DFT results

PuRh3 [Pm-3m], (111) surface, 9.1 Å film / r2SCAN / mean distance to the nearest neighbour: 2.729 Å / distance between the film's outermost nuclei: 7.197 Å / shortest distance between two atoms: 2.693 Å
BaAgI3(001) slab [C2/m], 20.3 Å film / HSE06 / mean distance to the nearest neighbour: 2.970 Å / distance between the film's outermost nuclei: 18.41 Å / shortest distance between two atoms: 2.799 Å
MgTi2Ir2, (101) film, about 11 Å thick (on the ordered crystal's own axes), with Ru for the outermost Ir / PBEsol / mean distance to the nearest neighbour: 2.556 Å / height between the outermost atoms: 9.975 Å / distance from a replaced site to the nearest atom of the rest of the film: 2.314 Å
SrCa2Al(110) slab [P4/mmm], 10.7 Å film / r2SCAN / mean distance to the nearest neighbour: 3.380 Å / distance between the film's outermost nuclei: 8.979 Å / shortest distance between two atoms: 3.146 Å